First-principles data

Task: estimate the r2SCAN result for BaLaMg2In2 in P-3m1 (remark: metallic, and in good metals electrons carry most of the heat).
Answer: B/G ratio 1.36, vl 3.79 km s⁻¹, transverse wave speed cT 2.31 km s⁻¹, average sound speed v_avg 2.55 km s⁻¹, Debye temperature θD 239 K and lower limit of lattice thermal conductivity 0.46 W m⁻¹ K⁻¹

Task: estimate the r2SCAN result for Sc2MgAu2Zn2Al in P-4m2 (remark: metallic, and in good metals electrons carry most of the heat).
Answer: B/G ratio 2.48, vl 4.42 km s⁻¹, transverse wave speed cT 2.26 km s⁻¹, average sound speed v_avg 2.53 km s⁻¹, Debye temperature θD 292 K and lower limit of lattice thermal conductivity 0.74 W m⁻¹ K⁻¹

Q: What does r2SCAN+U give for La4NiCo3O12 in P-1?
A: The B/G ratio is 2.22, the vl is 6.12 km s⁻¹, the transverse wave speed cT is 3.25 km s⁻¹, the average sound speed v_avg is 3.63 km s⁻¹, the Debye temperature θD is 479 K and the lower limit of lattice thermal conductivity is 1.4 W m⁻¹ K⁻¹.

Q: What does r2SCAN give for Li2Cr2O7·2H2O in C2/c?
A: The B/G ratio is 1.98, the vl is 4.61 km s⁻¹, the transverse wave speed cT is 2.53 km s⁻¹, the average sound speed v_avg is 2.82 km s⁻¹, the Debye temperature θD is 382 K and the lower limit of lattice thermal conductivity is 1.1 W m⁻¹ K⁻¹.

Q: What does r2SCAN give for RhPtGa in Pnma (remark: metallic, and in good metals electrons carry most of the heat)?
A: The B/G ratio is 2.98, the vl is 4.73 km s⁻¹, the transverse wave speed cT is 2.28 km s⁻¹, the average sound speed v_avg is 2.56 km s⁻¹, the Debye temperature θD is 314 K and the lower limit of lattice thermal conductivity is 0.88 W m⁻¹ K⁻¹.

Task: estimate the r2SCAN+U result for MnIn2GaO6 in P1.
Answer: B/G ratio 2.27, vl 6.39 km s⁻¹, transverse wave speed cT 3.37 km s⁻¹, average sound speed v_avg 3.77 km s⁻¹, Debye temperature θD 501 K and lower limit of lattice thermal conductivity 1.5 W m⁻¹ K⁻¹

Task: estimate the r2SCAN+rVV10 result for BSeF in R3m.
Answer: B/G ratio 1.35, vl 4.35 km s⁻¹, transverse wave speed cT 2.66 km s⁻¹, average sound speed v_avg 2.93 km s⁻¹, Debye temperature θD 348 K and lower limit of lattice thermal conductivity 0.85 W m⁻¹ K⁻¹

Q: What does r2SCAN give for YRhP in P213 (remark: metallic, and in good metals electrons carry most of the heat)?
A: The B/G ratio is 3.14, the vl is 5.40 km s⁻¹, the transverse wave speed cT is 2.55 km s⁻¹, the average sound speed v_avg is 2.87 km s⁻¹, the Debye temperature θD is 321 K and the lower limit of lattice thermal conductivity is 0.82 W m⁻¹ K⁻¹.

Task: estimate the r2SCAN result for LaMg2GaSi in I4mm (remark: metallic, and in good metals electrons carry most of the heat).
Answer: B/G ratio 1.46, vl 5.36 km s⁻¹, transverse wave speed cT 3.21 km s⁻¹, average sound speed v_avg 3.55 km s⁻¹, Debye temperature θD 376 K and lower limit of lattice thermal conductivity 0.83 W m⁻¹ K⁻¹

Q: What does r2SCAN give for RhZn5 in Immm (remark: metallic, and in good metals electrons carry most of the heat)?
A: The B/G ratio is 2.28, the vl is 4.94 km s⁻¹, the transverse wave speed cT is 2.60 km s⁻¹, the average sound speed v_avg is 2.91 km s⁻¹, the Debye temperature θD is 363 K and the lower limit of lattice thermal conductivity is 0.99 W m⁻¹ K⁻¹.

Task: estimate the r2SCAN result for perovskite lanthanum yttriate.
Answer: B/G ratio 2.22, vl 6.21 km s⁻¹, transverse wave speed cT 3.29 km s⁻¹, average sound speed v_avg 3.68 km s⁻¹, Debye temperature θD 442 K and lower limit of lattice thermal conductivity 1.2 W m⁻¹ K⁻¹

Q: What does r2SCAN+U give for kröhnkite-type Na2Mn(SO4)2·2H2O?
A: The B/G ratio is 2.08, the vl is 5.17 km s⁻¹, the transverse wave speed cT is 2.80 km s⁻¹, the average sound speed v_avg is 3.12 km s⁻¹, the Debye temperature θD is 426 K and the lower limit of lattice thermal conductivity is 1.3 W m⁻¹ K⁻¹.

Task: estimate the r2SCAN+rVV10 result for In4SiS4 in Cc.
Answer: B/G ratio 2.25, vl 2.92 km s⁻¹, transverse wave speed cT 1.54 km s⁻¹, average sound speed v_avg 1.73 km s⁻¹, Debye temperature θD 175 K and lower limit of lattice thermal conductivity 0.39 W m⁻¹ K⁻¹

Q: What does r2SCAN give for Pd5Ag2Au2 in P-1 (remark: metallic, and in good metals electrons carry most of the heat)?
A: The B/G ratio is 3.39, the vl is 4.07 km s⁻¹, the transverse wave speed cT is 1.87 km s⁻¹, the average sound speed v_avg is 2.11 km s⁻¹, the Debye temperature θD is 249 K and the lower limit of lattice thermal conductivity is 0.69 W m⁻¹ K⁻¹.

Task: estimate the r2SCAN+rVV10 result for C16H12MnN2O4 in P-1.
Answer: B/G ratio 2.52, vl 4.95 km s⁻¹, transverse wave speed cT 2.52 km s⁻¹, average sound speed v_avg 2.82 km s⁻¹, Debye temperature θD 399 K and lower limit of lattice thermal conductivity 1.3 W m⁻¹ K⁻¹

Task: estimate the r2SCAN result for Zr2Au in I4/mmm (remark: metallic, and in good metals electrons carry most of the heat).
Answer: B/G ratio 2.70, vl 4.38 km s⁻¹, transverse wave speed cT 2.18 km s⁻¹, average sound speed v_avg 2.45 km s⁻¹, Debye temperature θD 264 K and lower limit of lattice thermal conductivity 0.64 W m⁻¹ K⁻¹

Task: estimate the r2SCAN result for ScFe2CoC in P4/mmm (remark: metallic, and in good metals electrons carry most of the heat).
Answer: B/G ratio 1.89, vl 6.10 km s⁻¹, transverse wave speed cT 3.40 km s⁻¹, average sound speed v_avg 3.79 km s⁻¹, Debye temperature θD 496 K and lower limit of lattice thermal conductivity 1.4 W m⁻¹ K⁻¹

Q: What does r2SCAN give for MgCd2O3 in Cmc21?
A: The B/G ratio is 4.36, the vl is 5.07 km s⁻¹, the transverse wave speed cT is 2.12 km s⁻¹, the average sound speed v_avg is 2.40 km s⁻¹, the Debye temperature θD is 293 K and the lower limit of lattice thermal conductivity is 0.87 W m⁻¹ K⁻¹.

Task: estimate the r2SCAN+U result for LiMnP3O9 in P212121.
Answer: B/G ratio 2.03, vl 6.49 km s⁻¹, transverse wave speed cT 3.54 km s⁻¹, average sound speed v_avg 3.95 km s⁻¹, Debye temperature θD 522 K and lower limit of lattice thermal conductivity 1.5 W m⁻¹ K⁻¹

Q: What does r2SCAN give for Ca2Pt2Zn3 in C2/m (remark: metallic, and in good metals electrons carry most of the heat)?
A: The B/G ratio is 2.34, the vl is 3.64 km s⁻¹, the transverse wave speed cT is 1.90 km s⁻¹, the average sound speed v_avg is 2.13 km s⁻¹, the Debye temperature θD is 235 K and the lower limit of lattice thermal conductivity is 0.57 W m⁻¹ K⁻¹.

Q: What does r2SCAN give for Fe8Ge2B3 in Pmmn (remark: metallic, and in good metals electrons carry most of the heat)?
A: The B/G ratio is 1.84, the vl is 6.46 km s⁻¹, the transverse wave speed cT is 3.63 km s⁻¹, the average sound speed v_avg is 4.04 km s⁻¹, the Debye temperature θD is 551 K and the lower limit of lattice thermal conductivity is 1.6 W m⁻¹ K⁻¹.

Task: estimate the r2SCAN result for Mg2Pt3Cu in Cmmm (remark: metallic, and in good metals electrons carry most of the heat).
Answer: B/G ratio 2.32, vl 4.38 km s⁻¹, transverse wave speed cT 2.29 km s⁻¹, average sound speed v_avg 2.56 km s⁻¹, Debye temperature θD 312 K and lower limit of lattice thermal conductivity 0.83 W m⁻¹ K⁻¹

Task: estimate the r2SCAN result for NaC2O3N2H3 in P21/m.
Answer: B/G ratio 2.04, vl 5.28 km s⁻¹, transverse wave speed cT 2.88 km s⁻¹, average sound speed v_avg 3.21 km s⁻¹, Debye temperature θD 444 K and lower limit of lattice thermal conductivity 1.3 W m⁻¹ K⁻¹

Q: What does r2SCAN+U give for Ni2O(SO4) in I41/amd?
A: The B/G ratio is 2.20, the vl is 7.23 km s⁻¹, the transverse wave speed cT is 3.85 km s⁻¹, the average sound speed v_avg is 4.30 km s⁻¹, the Debye temperature θD is 577 K and the lower limit of lattice thermal conductivity is 1.7 W m⁻¹ K⁻¹.